{"formula": "the reactant complex of the gas-phase abstraction Al(CH3)2Cl + Cl → Al(CH2)(CH3)Cl + HCl", "case": "doublet", "xc": "r2SCAN-D4//ωB97X-D3(BJ)", "remark": "not checked against measurements", "H(298 K) − ΣH(free reactants, 298 K) [kJ/mol]": -210.6}
{"formula": "wurtzite AlN", "case": "Al vacancy, net magnetization 2 μB (q = +1), 3 μB (q = 0)", "xc": "DD-r2SCAN + one-dimensional multiphonon theory with HSE06 coupling", "remark": "may be a broken-symmetry spin state; such values missed their lab check badly, and real capture can be far faster", "hole-capture cross section of the 0 charge state at room temperature, direct multiphonon process [cm²]": 1.6e-17}
{"formula": "amorphous In-Ga-Zn oxide (In:Ga:Zn = 5:1:6)", "case": "In atom (bonded to 6 O; to 5 O without the defect; 3.35 Å from the defect) at an O vacancy (charge +2; the missing O was bonded to 2 In and 1 Zn; nearest metals Zn at 2.1 Å, In at 2.4 Å, In at 2.4 Å, Zn at 3.0 Å and In at 3.3 Å)", "xc": "r2SCAN meta-GGA", "remark": "such values missed their lab check, which had only other elements; a learned potential made the glass; includes a lasting rearrangement of the glass", "¹¹⁵In nuclear quadrupole coupling constant (C_Q) [MHz]": 62, "asymmetry parameter of the nuclear quadrupole interaction": 0.33}
{"formula": "the gas-phase dissociation NiHI⁻ → NiH⁻ + I", "xc": "ωB97M-V//ωB97X-D3(BJ)", "remark": "not checked against measurements; a ground state's spin is unsure", "reaction energy for dissociation at 0 K [eV]": 4.50}
{"formula": "C", "sg": "Fd-3m", "case": "Ir substitutional, defect charge +1, concentration 1e20 cm⁻³, carrier-phonon scattering not included", "xc": "HSE06 (partly with r2SCAN force constants) + T-matrix and Boltzmann transport", "remark": "the same calculation in r2SCAN missed its lab check on dopants that give free carriers; from a small supercell, whose images affect the defect strongly", "200 K lattice thermal conductivity [W/m-K]": 546, "400 K lattice thermal conductivity [W/m-K]": 505, "600 K lattice thermal conductivity [W/m-K]": 461}
{"formula": "bixbyite In2O3", "case": "Mo-for-In substitution, lowest formation energy configuration for each q", "xc": "DD-r2SCAN", "remark": "the supercell may bias an open shell's anisotropy; not checked against measurements", "biaxial strain coefficient of the defect formation energy ((001) plane, tensile positive), lowest value over all orientations, charge state +2, Fermi energy at the valence-band edge [meV/%]": 1, "upper bound over defect orientations of the formation energy change per unit tensile biaxial strain in the (001) plane, charge +2, Fermi level at VBM [meV/%]": 39, "minimum ∂E_form/∂ε over orientations, uniaxial tension along [110] with lateral relaxation, charge state +2, Fermi level at E_v [meV/%]": -16, "formation energy change per unit tensile strain under [110] uniaxial stress, highest value over orientations, q = +2, E_F at the valence band maximum [meV/%]": 17}
{"formula": "isolated Rh⁰–Cd⁰ atom pair", "case": "lowest state identified, atoms colliding head-on, vs. initial relative kinetic energy", "xc": "scalar-relativistic Hartree-Fock", "remark": "not checked against measurements", "turning-point distance for a collision energy of 1000 eV [Å]": 0.703, "turning-point distance for a collision energy of 3000 eV [Å]": 0.506}
{"formula": "lone Fe atom on free-standing trigonal-prismatic (1H) monolayer MoS2 with two O replacing the stacked S pair of one column", "case": "at its adsorption site", "xc": "r2SCAN+rVV10", "remark": "this method missed its lab check", "vertical distance from the sheet midplane [Å]": 2.46}
{"formula": "CH3NH2* → CH2NH2* + H* on Rh(111)", "xc": "rev-vdW-DF2", "length of the breaking C-H bond in the transition state [Å]": 1.48, "absolute value of the transition-state imaginary frequency, frozen slab [1/cm]": 938, "q_ads(TS), net Bader charge [e]": 0.14, "ΔE_ZPE‡ for the forward reaction [eV]": -0.17}
{"formula": "the gas-phase dissociation SiMe2(OMe) → SiMe2 + OCH3", "xc": "B2GP-PLYP-D3(BJ)//ωB97X-D3(BJ)", "remark": "not checked against measurements", "0 K bond dissociation energy [eV]": 3.83}
{"formula": "beta-Si3N4", "case": "Fe at an interstitial site, total magnetic moment 2 μB for q = 0 and 3 μB for q = -1, metastable configuration at q = 0", "xc": "DD-r2SCAN", "remark": "a lower electronic state was found; such values missed their lab check", "energy released on relaxing charge state 0 from the equilibrium geometry of charge state -1 to its own [eV]": 1.04, "Huang–Rhys factor S for relaxation in charge state 0 from the geometry of charge state -1": 32, "accepting-mode phonon energy ħΩ for charge state 0, along the 0/-1 configuration coordinate [meV]": 28, "energy released on relaxing charge state -1 from the equilibrium geometry of charge state 0 to its own [eV]": 0.98, "Huang–Rhys factor S for relaxation in charge state -1 from the geometry of charge state 0": 29, "accepting-mode phonon energy ħΩ for charge state -1, along the 0/-1 configuration coordinate [meV]": 28}
{"formula": "diamond cubic Si", "sg": "Fd-3m", "case": "V_Si-mediated As_Si diffusion, path: the lowest for long-range travel, charge -1", "xc": "DFT (PBEsol)", "remark": "a change of spin could lower the barrier; the same calculation in r2SCAN missed its lab check", "minimum eigenvalue of ΔP_ij = P_ij(saddle) − ⟨P_ij(ground state)⟩, averaged over orientations, P being the elastic dipole tensor (positive for expansion) [eV]": -11.0, "ΔP_2 (ΔP_1 ≤ ΔP_2 ≤ ΔP_3), principal values of the saddle-point elastic dipole minus the orientation-averaged ground-state dipole, positive = expansive [eV]": -4.7, "ΔP_max, largest principal elastic dipole of the transition state after subtracting the orientation-averaged ground-state dipole (positive for dilatation of the crystal) [eV]": 1.9}
{"formula": "amorphous Ga2O3", "case": "Ga atom (bonded to 4 O; 3.46 Å from the defect) at an O vacancy holding two H (charge 0; as two H on metals; the missing O was bonded to 3 Ga; nearest metals Ga at 1.8 Å, Ga at 1.8 Å, Ga at 2.5 Å, Ga at 3.1 Å and Ga at 3.5 Å)", "xc": "HSE06 on r2SCAN geometries", "remark": "such values missed their lab check; a learned potential made the glass", "⁷¹Ga C_Q [MHz]": 14.7}
{"formula": "W", "sg": "Im-3m", "xc": "RPBE on rescaled r2SCAN geometries", "remark": "not checked against measurements", "bulk ballistic conductance per unit area along [011] at room temperature [×10¹⁵ S/m²]": 0.819}
{"formula": "conversion of HF and Si(NH2)2(SiH3)(NHSiH3) to SiH3(NH2) and SiF(NH2)2(SiH3) in an aqueous medium", "case": "1 M in pure H2O, no dissociation, no explicit solvent waters", "xc": "PBE0-D3(BJ)/SMD//B3LYP-D4", "remark": "checked against only a few measurements; the continuum hydrates HF too weakly", "free energy of reaction ΔG_r (T = 25 °C) [kJ/mol]": -77.0}
{"formula": "amorphous SiO2 with 4.1 OH per nm²", "case": "reaction O-[C4H12NSi]* + WCl5 → O-WCl4* + [C4H12NSi]Cl at a full inhibitor layer of bis(dimethylamino)dimethylsilane (bound by SiMe2(NMe2)2 + H* → SiC4H12N* + C2H7N; 2.1 per nm²), less one molecule per cell,, 1.45 nm² cell", "xc": "HSE06-D3(BJ)//r2SCAN+rVV10", "remark": "not checked against measurements; one patch of a glass that a learned potential made; the reference layer relaxed to a lower form; the slab has a lower form", "E_TS relative to the separated reactants [eV]": 1.30, "activation barrier relative to the adsorbed state [eV]": 2.29, "ΔE, separated reactants → adsorbed products [eV]": -0.59, "ΔE_r for non-interacting reactants going to non-interacting products [eV]": 0.43}
{"formula": "a-InGaZnO (In:Ga:Zn = 2:1:3)", "case": "Zn atom (bonded to 4 O; 3.79 Å from the defect) at interstitial H (charge -1; as H on metal; nearest metals Ga at 1.7 Å, Zn at 2.0 Å, Zn at 2.4 Å, Zn at 2.8 Å and Zn at 3.2 Å)", "xc": "r2SCAN meta-GGA", "remark": "not checked against measurements; a learned potential made the glass; usually not the lowest form at this charge; without the cell's charged background, about 0.2 eV higher per unit of positive charge; with the core hole its sign may differ", "Zn 1s XPS binding energy shift (initial-state approximation) referenced to the mean of all Zn sites in the defect-free film [eV]": -0.12, "initial-state Zn 1s core-level shift (CLS) from the same atom's binding energy in the pristine structure [eV]": -0.02}
{"formula": "amorphous InGaZnO4 with a low mass density of 5.53 g cm⁻³", "case": "In atom (bonded to 5 O; to 6 O without the defect; 2.58 Å from the defect) at an O vacancy holding two H (charge +2; as one H on metal and a hydroxyl; the missing O was bonded to 2 In, 1 Ga and 1 Zn; nearest metals Ga at 1.7 Å, Zn at 2.0 Å, In at 2.6 Å, In at 2.9 Å and Ga at 3.1 Å)", "xc": "LAK on r2SCAN geometries", "remark": "such values missed their lab check, which had only other elements; a learned potential made the glass", "¹¹⁵In nuclear quadrupole coupling constant (C_Q) [MHz]": 168}
{"formula": "amorphous In-Ga-Zn oxide (In:Ga:Zn = 1:1:4)", "case": "O atom (neighbours Zn at 2.05 Å (which has 5 O), Zn at 2.05 Å (4 O), In at 2.15 Å (5 O), In at 2.22 Å (4 O); 2.39 Å from the defect) at an O vacancy (charge +1; the missing O was bonded to 2 In and 2 Zn; nearest metals In at 1.7 Å, Zn at 2.0 Å, Zn at 2.3 Å, Ga at 3.0 Å and In at 3.1 Å)", "xc": "HSE06 on r2SCAN geometries", "remark": "a learned potential made the glass; this form is never the stable one in HSE06", "site-projected s spin magnetisation (PAW sphere) [electrons]": 0.005, "p component of the local spin magnetization in the PAW sphere [electrons]": 0.055}
{"formula": "AlH2Cl adsorbate on Al-terminated γ-TiAl (110)", "xc": "optB88-vdW//rev-vdW-DF2", "remark": "the same calculation in rev-vdW-DF2 missed its lab check; a bond is so stretched that an adsorbate may be little more than its pieces", "ΔE_ads (negative for stable adsorption) [eV]": -2.04, "energy of formation from Al(s), HCl(g) and H2(g) [eV]": -2.43}
{"formula": "the gas-phase dissociative electron attachment e⁻ + Al(NEt2)3 → Al(NEt2)2⁻ + NEt2", "xc": "B2GP-PLYP-D3(BJ)//ωB97X-D3(BJ)", "remark": "not checked against measurements", "minimum energy thermochemically required for the reaction at 0 K [eV]": 2.86}
{"formula": "polar orthorhombic (Pca21) HfO2 with Ba on 3.12% of the cation sites and compensating vacancies on 1.56% of the O sites", "case": "(001) film at 0% biaxial strain, one quasi-random Hf31BaO63 cell, uniform polarization reversal through the tetragonal structure", "xc": "DFT (PBEsol)", "remark": "the same calculation in r2SCAN+rVV10 missed its lab check; the tetragonal structure is distorted; real films switch at far lower fields", "forward intrinsic coercive field (maximum-slope estimate from the switching path) [MV/cm]": 15.8, "intrinsic coercive field from max. dE/dP along the path, backward switching [MV/cm]": 7.5}
{"formula": "an isolated pair of neutral Pt and Au atoms", "case": "lowest electronic state found, relative to the separate atoms", "xc": "scalar-relativistic Hartree-Fock", "remark": "not checked against measurements; lacks spin-orbit coupling, which matters here", "potential energy of interaction with the atoms 2 Å apart [eV]": 3.542, "potential energy of interaction with the atoms 2.2 Å apart [eV]": 0.586, "potential energy of interaction with the atoms 2.4 Å apart [eV]": -0.549}
{"formula": "elementary step *Al(N(CH3)3) → *Al + *N(CH3)3 on the Al termination of RuAl(100)", "xc": "RPBE//rev-vdW-DF2", "remark": "only an estimate, as no saddle converged", "intrinsic activation energy of the surface step, from the adsorbed reactant [eV]": 0.30}
{"formula": "cyclo[CH(O)CH2CHCHCHCH]_ad + O_ad → cyclo[CCHCH2CH(O)CHCH]_ad + OH_ad on the (10-15) surface of Ru", "xc": "harmonic transition-state theory on RPBE//rev-vdW-DF2", "log10 of the site-normalized forward rate constant in s⁻¹ at unit coverages, 200 °C": -1.0, "log10 of the site-normalized forward rate constant in s⁻¹ at unit coverages, 300 °C": 1.4, "log10 of the site-normalized forward rate constant in s⁻¹ at unit coverages, 400 °C": 3.2, "log₁₀(k_−1/s⁻¹), reverse step, per site with θ = 1 for each reacting adsorbate, T = 300 °C": 6.4}
{"formula": "uncovered (111) face of copper", "case": "Ga atom (bonded to 3 C, and to 3 Cu of the surface) of intact adsorbed GaEt3, adsorbate coverage of 1.14 per nm²", "xc": "r2SCAN ΔSCF on r2SCAN+rVV10 geometries", "remark": "its lab check passed, but had no case like this; its calibration, in a metal, may not carry over", "Ga 2p3/2 binding energy (referenced to the Fermi level, calibrated to one measured line) [eV]": 1115.54}
{"formula": "reaction AuCl2(g) + e⁻ → AuCl(g) + Cl⁻(g)", "xc": "r2SCAN-D4//ωB97X-D3(BJ)", "remark": "not checked against measurements", "minimum energy thermochemically required for the reaction at 0 K [eV]": -0.55}
{"formula": "polar orthorhombic (Pca21) ZrO2 with Ca on 3.12% of the cation sites and Mo on 3.12% of the cation sites", "case": "no applied stress, one SQS realization with cell contents Zr30CaMoO64", "xc": "r2SCAN+rVV10", "⟨ε^S⟩, static relative permittivity": 26.6, "static dielectric constant along the long a axis at fixed strain": 22.3, "b-axis static k value at fixed strain": 28.1, "static dielectric tensor component ε_33 at fixed strain, with 3 along the polar axis c": 29.3}
{"formula": "gas-phase dissociative ionization e⁻ + Hf(OiPr) → Hf⁺ + OiPr + 2 e⁻", "xc": "B2GP-PLYP-D3(BJ)//ωB97X-D3(BJ)", "remark": "not checked against measurements; an atom's spin-orbit lowering may be too small", "minimum energy thermochemically required for the reaction at 0 K [eV]": 11.92}
{"formula": "single Pd atom on defective monolayer h-BN (free-standing, single N vacancy)", "case": "at the site where it settles coming from above, 71 atoms per repeat unit of the sheet", "xc": "r2SCAN+rVV10", "ε_HOMO relative to E_vac on the atom's side [eV]": -3.53, "lowest unoccupied molecular orbital (LUMO) energy with respect to the vacuum on the atom's side of the sheet [eV]": -2.42}
{"formula": "Lu3Cu4Si4", "sg": "Immm", "case": "r²SCAN geometry, a < b < c setting", "xc": "r2SCAN meta-GGA", "ballistic conductance per unit area across the (001) plane [×10¹⁵ S/m²]": 0.194, "ballistic conductance per unit area across the (100) plane [×10¹⁵ S/m²]": 0.326, "ballistic conductance per unit area across the (010) plane [×10¹⁵ S/m²]": 0.243, "ballistic conductance per unit area across the (110) plane [×10¹⁵ S/m²]": 0.323, "ballistic conductance per unit area across the (101) plane [×10¹⁵ S/m²]": 0.318, "ballistic conductance per unit area across the (011) plane [×10¹⁵ S/m²]": 0.246}
{"formula": "amorphous Ta2O5 with 4.7 OH/nm²", "case": "reaction C4H12NSi* + H2 → C4H13NSi + H* at a full inhibitor layer of bis(dimethylamino)dimethylsilane (bound by SiMe2(NMe2)2 + H* → SiC4H12N* + C2H7N; 3.1 per nm²), 1.27 nm² supercell, gas pressure 10 Pa", "xc": "transition-state theory on rev-vdW-DF2//r2SCAN+rVV10", "remark": "r2SCAN+rVV10 missed its lab check on layers' densities and losses; from a constrained structure, not a true saddle; one patch of a glass that a learned potential made; the slab has a lower form; with estimated vibrations", "log10 k_fwd (k_fwd in s⁻¹, adsorbed reactant) at 250 °C": -13.7}